First-principles data

aqueous [Ce(C6H4O2)(OH)(H2O)4] complex, distorted pentagonal bipyramidal, doublet, ligand bound by 2 phenolic O; ligand, in any protonation state: catecholate by ωB97M-V/SMD//B3LYP-D4 with no outer waters -> lowest Wiberg bond order from Ce to the ligand's phenolic O 0.52, highest Wiberg bond order from Ce to the ligand's phenolic O 0.53, Wiberg bond order from Ce to hydroxide 0.81, lowest Wiberg bond order from Ce to water 0.22, highest Wiberg bond order from Ce to water 0.25